Crystal; Space group; Functional; Net moment [μB/atom]
rock-salt cesium hydride; Fm-3m; DFT (r2SCAN); 0.00